Computed values

According to r2SCANh, monoclinic Lu$_{15}$GaO$_{16}$Se$_8$ (space group Cm) has a volume of 16.1 Å³/atom.